Simulation summary

## Bi3SbSe3 in P21/m
r2SCAN+rVV10 results
bulk elastic modulus: 26 GPa

## ThRuSi3 in I4mm
r²SCAN results
bulk elastic modulus: 137 GPa